Within r²SCAN+rVV10, the etch step CHF3(g) → CF2 (near the surface, with no covalent bond to it) + F (on 2 Zr) + H (on 1 O) (CHF3 breaking its C-F bond) on m-ZrO2(001), clean surface (1.07 nm² surface cell) (remark: other bonds change too; the surface is metastable, as it has a lower form) is found to have a Bader charge on the reacting Zr atom in the transition state of 2.67 e, a Bader charge on the reacting O atom in the transition state of -1.27 e, a Bader charge on the reacting C atom in the transition state of 1.48 e and a Bader charge on the reacting F atom in the transition state of -0.71 e.